AgMn2InTe4 in I-42m, No. 121, (001) plane strained biaxially by +1.5%, remaining dimensions unchanged by mBJ → largest spin moment on one atom 4.197 μB
Cs2MoOCl5 in I4mm, No. 107 by HSE → largest spin moment on one atom 0.485 μB
Ba3RhO6 in C2/m, No. 12 by r²SCAN (remark: not the ground state) → largest spin moment on one atom 1.431 μB
defect chalcopyrite MnGa2S4 by AM05 → largest spin moment on one atom 4.094 μB
Mn2SnS4 in Cmmm, No. 65 by r²SCAN → largest spin moment on one atom 4.426 μB
rhombohedral GdOF by HSE → largest spin moment on one atom 6.875 μB
AgNi2AlO4 in I-42m, No. 121 by r²SCAN → largest spin moment on one atom 1.589 μB
Zn5NiO6 in C2/m, No. 12, +1.5% [100]/[010] shear strain by r²SCAN+rVV10 → largest spin moment on one atom 1.657 μB, energy relative to the unstrained cell 0.553 meV/atom, shear stress 1.239 GPa
PtNi3O6 in R3, No. 146 by PBEsol+SOC → largest spin moment on one atom 1.292 μB, largest orbital moment on one atom, in size 0.082 μB
MnSbO2I in P21/m, on the lattice of CdSbO2I by AM05+U → largest spin moment on one atom 4.616 μB
MnVF6 in R-3, No. 148 by r²SCAN+rVV10 → largest spin moment on one atom 4.160 μB
WHfMoO6 in P1, No. 1 by optPBE-vdW (remark: not the ground state) → largest spin moment on one atom 1.042 μB